1. monoclinic W₂ZnMgO₈ (P2): LDA reciprocal of the direction-averaged inverse hole effective mass 2.333 m₀
2. tetragonal CuBaSeF (P4/nmm): r²SCAN+D3(BJ) reciprocal of the direction-averaged inverse hole effective mass 0.810 m₀
3. CdSnO3 (R32): GGA-PBEsol (remark: doubtful) reciprocal of the direction-averaged inverse hole effective mass 1.617 m₀
4. cubic TiZrCa₂O₆ (Fm3̄m), in the Sr₂ZrTiO₆ lattice: GGA-PBE (remark: doubtful) reciprocal of the direction-averaged inverse hole effective mass 1.286 m₀
5. hexagonal gallium monosulfide (GaS) (P6₃mc): optB88-vdW reciprocal of the direction-averaged inverse hole effective mass 0.388 m₀
6. trigonal BAlN₂ (P3m1): optB86b-vdW reciprocal of the direction-averaged inverse hole effective mass 0.830 m₀
7. rhombohedral hafnium zirconate (HfZrO₄) (R3̄m), at 3 gigapascals: GGA-PBEsol reciprocal of the direction-averaged inverse hole effective mass 0.702 m₀
8. monoclinic W₂ZnCdO₈ (P2), uniaxial [010] strain of +2%: GGA-PBEsol reciprocal of the direction-averaged inverse hole effective mass 1.056 m₀, strain energy Es 1.323 meV per atom, uniaxial stress σ (positive in tension) 1.950 GPa
9. rhombohedral GeSi₉ (R3m), (0001) in-plane biaxial strain of -1.5%: GFN1-xTB (tight binding) reciprocal of the direction-averaged inverse hole effective mass 0.297 m₀, strain energy Es 5.719 meV per atom, mean biaxial stress (tension positive) -2.824 GPa
10. Cd2MgSeTe2 (P3m1): GGA-PBE reciprocal of the direction-averaged inverse hole effective mass 0.215 m₀, shear modulus (VRH average) 13.82 GPa, VRH Young's modulus 36.97 GPa, elastic stiffness coefficient c11 59.71 GPa, elastic stiffness coefficient c12 28.35 GPa
11. tetragonal sodium bismuth disulfide (NaBiS₂) (I4₁/amd), (001) in-plane biaxial strain of -1%: GGA-PBEsol reciprocal of the direction-averaged inverse hole effective mass 0.114 m₀, strain energy Es 2.622 meV per atom, mean biaxial stress (tension positive) -1.744 GPa
12. SnSiO4 (P21): PW91 (remark: doubtful) reciprocal of the direction-averaged inverse hole effective mass 5.366 m₀
13. monoclinic AlGaAs₂ (Cm), (001) in-plane biaxial strain of +2%: GGA-PBEsol reciprocal of the direction-averaged inverse hole effective mass 0.157 m₀, strain energy Es 7.078 meV per atom, mean biaxial stress (tension positive) 2.429 GPa
14. monoclinic caesium tetrachloromercurate (Cs₂HgCl₄) (P2₁): LDA (remark: doubtful: it relaxed to a cell whose proportions differ from the given one's by over 8%) reciprocal of the direction-averaged inverse hole effective mass 0.926 m₀
15. monoclinic AlB₇N₈ (Cm), at 1 gigapascals: PBE+D3(BJ) (remark: doubtful) reciprocal of the direction-averaged inverse hole effective mass 1.074 m₀
16. BaAl2HfO6 (P4/mmm): rSCAN reciprocal of the direction-averaged inverse hole effective mass 2.027 m₀
17. stishovite (silicon(IV) oxide) (P4₂/mnm), sheared by +2.25% between the [001] and [110] axes: GGA-PBE (remark: doubtful: the differences between the cells may be largely numerical noise or rounding) reciprocal of the direction-averaged inverse hole effective mass 1.281 m₀
18. orthorhombic HfGe₂SiO₈ (C222): GGA-PBE (remark: doubtful) reciprocal of the direction-averaged inverse hole effective mass 2.157 m₀
19. tetragonal scandium orthoniobate (ScNbO₄) (P4̄m2): GGA-PBEsol reciprocal of the direction-averaged inverse hole effective mass 1.263 m₀
20. orthorhombic Zr₂PbBaO₆ (Pmm2): GGA-PBEsol (remark: doubtful) reciprocal of the direction-averaged inverse hole effective mass 1.696 m₀
21. PbBrI, sheet: PBE+D3(BJ) reciprocal of the direction-averaged inverse hole effective mass 1.443 m₀
22. trigonal Al₂ScBAs₄ (P3m1): GGA-PBE (remark: doubtful: the gap is so narrow that the bands may be inverted) reciprocal of the direction-averaged inverse hole effective mass 0.352 m₀
23. monoclinic Ge₃Si₃N₈ (Cc), at 20 gigapascals: GGA-PBE (remark: doubtful) reciprocal of the direction-averaged inverse hole effective mass 1.414 m₀
24. glaserite-type NaK₃Se₂O₈ (P3̄m1), uniaxial ε_[11̄00] = +3%, ε⊥ = 0: SCAN (remark: doubtful) reciprocal of the direction-averaged inverse hole effective mass 4.935 m₀
25. LiBrF6 (R-3): GGA-PBE (remark: doubtful) reciprocal of the direction-averaged inverse hole effective mass 6.457 m₀
26. rhombohedral Sn₂ZnMgO₆ (R3): PBE+D3 reciprocal of the direction-averaged inverse hole effective mass 2.188 m₀
27. cubic magnesium monoxide (MgO) (Fm3̄m): r²SCAN+D3(BJ) reciprocal of the direction-averaged inverse hole effective mass 0.897 m₀
28. orthorhombic Pb₂AsTaO₆ (Amm2): GGA-PBEsol reciprocal of the direction-averaged inverse hole effective mass 0.343 m₀
29. h-BN (P63/mmc), -2.4% uniaxial strain along [11-20], other dimensions held: GGA-PBE (remark: doubtful) reciprocal of the direction-averaged inverse hole effective mass 0.943 m₀
30. monoclinic Mo₂W₂SSe₇ (Pm), (001) in-plane biaxial strain of +1.5%: GFN1-xTB (tight binding) (remark: doubtful: it relaxed to a cell whose proportions differ from the given one's by over 8%) reciprocal of the direction-averaged inverse hole effective mass 0.609 m₀, strain energy Es 4.750 meV per atom, mean biaxial stress (tension positive) 2.584 GPa
31. monoclinic Ga₂ZnSe₂Te₂ (C2): GGA-PBEsol reciprocal of the direction-averaged inverse hole effective mass 0.194 m₀
32. MgCdGa4O8 (F-43m): rSCAN (remark: doubtful) reciprocal of the direction-averaged inverse hole effective mass 1.079 m₀